We ran r²SCAN+rVV10 on the etch step (*Si)SiCl3 → *SiCl + SiCl2(g) (SiCl2 leaving; once the site has reacted with 2 HCl) on chlorine-passivated Si0.5Ge0.5(100)-2×1 surface with a single Cl bonded to every dimer atom (at the Si coordinated before reaction to three Cl (2.04, 2.04, 2.04 Å) and one Si (2.38 Å), the 2.04 Å and 2.38 Å bonds breaking, 1.22 nm² cell) (remark: includes the strain of a crowded layer; its k-points omit Γ, so the gap may be too wide; one random arrangement of the alloy) and found that its calculated gap between the highest occupied and lowest unoccupied levels of the thin slab before reaction, including surface states is 1.67 eV and its calculated E_gap (thin slab, incl. surface states, TS) is 1.61 eV.

When the etch step *Si + *NH2 + HBr(g) → *Si-Br + NH3(g) (HBr turning NH2 into NH3; once the site has reacted with 2 HBr) on bare (0001) surface of β-Si3N4 (1.50 nm² surface cell) is calculated with HSE06-D3(BJ)//r²SCAN+rVV10 (remark: a ligand bridges two atoms, which the equation doesn't show; the surface is metastable, as it has a lower form), the calculated gap between the highest occupied and lowest unoccupied levels of the thin slab, surface states included, after the step and loss of any gaseous product is 3.72 eV, the vacuum-referenced energy of the slab's highest occupied state after reaction and desorption of any volatile product is -6.86 eV and the slab LUMO energy vs. vacuum after reaction, with any gas-phase product removed is -3.14 eV.

We ran HSE06-D3(BJ)//r²SCAN+rVV10 on the reaction Ga-O-H* + Zr(NMe2)4 → Ga-O-Zr(NMe2)3* + HNMe2 (next cycle's ligand exchange; following O-H* + GaMe3 → O-GaMe2* + CH4 and then O-GaMe2* + H2O → O-GaMe(OH)* + CH4 and then O-GaMe(OH)* + H2O → O-Ga(OH)2* + CH4; the grafted Ga is bonded to one O and one OH of the surface) on SiO2(101) (α-cristobalite, 4.9 single silanols/nm²) (1.63 nm² supercell) (remark: other bonds change too; the starting surface has a lower form) and found that its calculated energy gap of the thin slab including surface states at the reaction's saddle point is 4.54 eV, its calculated E_gap (thin slab, incl. surface states, after reaction, any gas product removed) is 4.64 eV, its E_HOMO − E_vac of the slab after the reaction step with any gaseous product removed is -5.78 eV and its energy of the slab's lowest unoccupied state relative to the vacuum level after reaction and removal of any gas-phase product is -1.14 eV.

When the etch step Cl2(g) → Cl (on the site's neighbour Si and the site's own Sn) + Cl (on the site's own Sn), with the surface's Si-Sn (the named bond) parted (the first reaction of Cl2 near the Sn-Si back bond of (*Si)2SnCl2; once the site has reacted with 1 Cl2; Sn in place of the reacting Si atom) on dimerized Si(100)-(2×1) with one terminal Si-Cl bond per dimer atom (1.18 nm² surface cell) is calculated with HSE06-D3(BJ)//r²SCAN+rVV10 (remark: includes the strain of a crowded layer; its k-points omit Γ, so the gap may be too wide), the calculated gap between the highest occupied and lowest unoccupied levels of the thin slab before reaction, including surface states is 1.77 eV, the highest occupied level of the slab relative to the vacuum level before reaction is -6.50 eV, the lowest unoccupied orbital energy of the initial slab on the absolute vacuum scale is -4.73 eV, the calculated E_gap (thin slab, incl. surface states, TS) is 1.30 eV and the calculated post-reaction thin-slab bandgap (products adsorbed, surface states included) is 2.07 eV.